First-principles data

Task: estimate the transition-state theory on rev-vdW-DF2//r2SCAN+rVV10 result for the reaction [C4H9S]* + Ru(EtCp)(NC4H4) → EtCp* + [C4H9S]Ru(NC4H4) (Ru(EtCp)(NC4H4) = (ethylcyclopentadienyl)(pyrrolyl)ruthenium) at a full inhibitor layer of butanethiol (bound by BuSH → C4H9S* + ½ H2; 5.7 per nm²) on clean ruthenium (0001) surface (cell footprint 1.57 nm², gas pressure set to 10 Pa) (remark: not checked against measurements; a structure isn't fully relaxed; an inhibitor lifts off the surface, over an unknown barrier; from a constrained structure, not a true saddle; its electronic state is in doubt; with estimated vibrations).
Answer: log10 of the rate constant of the reaction from the adsorbed state in s⁻¹ (250 °C) -45.8

Task: estimate the HSE06 ΔSCF on r2SCAN+rVV10 geometries result for a C atom (in C3H6O2; bonded to 3 H and C) of reacted EtCOOH (inserted into a surface Si-Si bond) on Si(100)-(2×1), with one H on each dimer atom (coverage 0.85 per nm²) (remark: other products may be lower).
Answer: core-level C 1s binding energy (from the vacuum level of the adsorbate-free surface, calibrated to one measured line) 289.96 eV

Q: What does ωB97M-V//ωB97X-D3(BJ) give for the gas-phase dissociative ionization e⁻ + MoCpMe2 → MoCpMe⁺ + CH3 + 2 e⁻ (remark: not checked against measurements; a ground state's spin is unsure)?
A: The thermochemical threshold energy at 0 K is 8.52 eV.

Q: What does scalar-relativistic r2SCAN give for an isolated neutral Ti–Pt atom pair (lowest electronic state found, classical scattering, repulsive part of the potential, Pt projectile on a stationary Ti target, lab-frame energy) (remark: not checked against measurements)?
A: The nuclear stopping cross section (at 508 eV) is 659 eV Å², the nuclear stopping cross section (at 1523 eV) is 1300 eV Å², the nuclear stopping cross section (at 5076 eV) is 2480 eV Å² and the nuclear stopping cross section (at 15227 eV) is 4020 eV Å².

Task: estimate the harmonic transition-state theory on r2SCAN+rVV10//rev-vdW-DF2 result for the NiSi(111) surface reaction SiH2N(C(CH3)(NCH(CH3)2))(CH(CH3)2) → SiHN(C(CH3)(NCH(CH3)2))(CH(CH3)2) + H (Ni/Si termination, all species adsorbed) (remark: the same calculation in rev-vdW-DF2 missed its lab check on barriers; the surface itself rearranges).
Answer: log10 of the forward rate constant in s⁻¹ (200 °C) 12.5, log10 of the forward rate constant in s⁻¹ (300 °C) 12.4, log10 of the forward rate constant in s⁻¹ (400 °C) 12.4 and log10 of the backward rate constant in s⁻¹ (300 °C, per site at unit coverages) 5.6

Task: estimate the r2SCAN-D4//ωB97X-D3(BJ) result for the gas-phase ion-pair formation e⁻ + Zr(NMe2)2(OH)2 → Zr(NMe2)(OH)2⁺ + NMe2⁻ + e⁻ (remark: not checked against measurements).
Answer: thermochemical threshold energy at 0 K 8.90 eV

Q: What does rev-vdW-DF2 give for an adsorbate layer of (CH3)3CN on TaSi2(10-12) with Si termination (2.04 nm² of surface per periodic cell) (remark: the surface itself rearranges; a forced packing, past saturation)?
A: The work function (4.4 per nm²) is 3.53 eV and the mean Bader charge per adsorbate (4.4 per nm²) is -1.27 e.

Task: estimate the r2SCAN result for an O atom (neighbours Ga at 1.89 Å (which has 4 O), Zn at 1.97 Å (5 O), Zn at 2.06 Å (4 O), In at 2.63 Å (6 O); 2.02 Å from the defect) at an O vacancy (charge +2; the missing O was bonded to 2 In and 2 Zn; nearest metals Zn at 2.0 Å, In at 2.4 Å, In at 2.4 Å, Zn at 3.0 Å and Ga at 3.4 Å) in amorphous In-Ga-Zn-O (In:Ga:Zn = 1:1:2) (remark: such values missed their lab check; a learned potential made the glass; includes a lasting rearrangement of the glass).
Answer: quadrupole coupling C_Q of ¹⁷O -3.54 MHz and field-gradient asymmetry η 0.38